{"formula": "monoclinic hafnium(IV) oxide", "sg": "P2₁/c", "case": "interstitial Ru atom, net magnetization 0 μB (q = 0), 1 μB (q = -1), metastable geometry for q = 0", "xc": "HSE06 + one-dimensional multiphonon theory", "remark": "a lower electronic state was found; one charge is never the lowest (negative U); such values missed their lab check badly, and real capture can be far faster", "electron capture cross section by direct multiphonon emission at room temperature for the defect in charge state 0 [cm²]": 2.7e-15, "electron capture cross section by direct multiphonon emission at 150 K for the defect in charge state 0 [cm²]": 3.8e-15, "electron capture cross section by direct multiphonon emission at 450 K for the defect in charge state 0 [cm²]": 2.2e-15, "electron capture coefficient Cn at room temperature by direct multiphonon capture, initial charge state 0 [cm³/s]": 2.6e-08, "activation energy of the electron capture cross-section near 300 K, charge state 0 [eV]": -0.01}
{"formula": "elementary step Ir(CO)* + * → Ir* + CO* on Ir(211)", "xc": "r2SCAN+rVV10//rev-vdW-DF2", "remark": "this method puts whole depositions too far uphill", "energy change of the surface reaction, each species adsorbed on its own [eV]": -0.07}
{"formula": "zinc impurity at the Σ5 (310)[001] symmetric tilt boundary in fcc copper", "case": "substituted for Cu, areal solute concentration 1.24 atoms/nm²", "xc": "r2SCAN", "closest Zn-Cu approach [angstrom]": 2.58, "Bader charge of the Zn solute [e]": 0.35, "expansion normal to the boundary relative to the clean boundary [angstrom]": 0.02}
{"formula": "amorphous In-Ga mixed oxide with a molar In-to-Ga ratio of 1:1", "case": "Ga atom (neighbours O at 1.87, 1.90, 1.94 and 1.99 Å; H at 1.69 Å; nearest metal In at 3.10 Å; 1.69 Å from the defect) at interstitial H (charge -1; as H on metal; nearest metals Ga at 1.7 Å, In at 2.0 Å, In at 2.7 Å, Ga at 3.0 Å and In at 3.6 Å)", "xc": "r2SCAN ΔSCF", "remark": "not checked against measurements; a learned potential made the glass; usually not the lowest form at this charge; without the cell's charged background, about 0.2 eV higher per unit of positive charge", "Ga 2p chemical shift in binding energy, referenced to the average of all Ga sites in the defect-free film [eV]": -0.58}
{"formula": "a free-standing (111) film of 5 cation layers cut from cubic P-43m ZrO2", "case": "with 4 H2O taken up on each face per 45 Å² cell", "xc": "r2SCAN+rVV10", "remark": "not checked against measurements; the film left that phase as it relaxed, and what it became depends on the search", "surface excess energy per unit area relative to the parent crystal and gaseous H₂O at 0 K, averaged over both sides [J/m^2]": -0.351, "ΔE vs. bulk m-phase (P21/c) and free H₂O at 0 K [meV per cation]": -10.4}
{"formula": "isolated Rh atom on suspended single-layer h-BN containing a V_B, strained 4% biaxially in tension", "xc": "HSE06+rVV10 on r2SCAN+rVV10 geometries", "remark": "not checked against measurements; leaving the opening costs more", "activation energy for penetration of the sheet from the site where it lands [eV]": 1.57}
{"formula": "the gas-phase dissociative ionization e⁻ + TeCl(NCO) → TeCl⁺ + NCO + 2 e⁻", "xc": "B2GP-PLYP-D3(BJ)//ωB97X-D3(BJ)", "remark": "not checked against measurements", "Eth (thermochemical, 0 K) [eV]": 11.38}
{"formula": "gas-phase dissociation SiMeI3 → SiMeI2 + I", "xc": "B2GP-PLYP-D3(BJ)//ωB97X-D3(BJ)", "remark": "not checked against measurements", "bond dissociation energy (BDE) at 0 K [eV]": 3.04}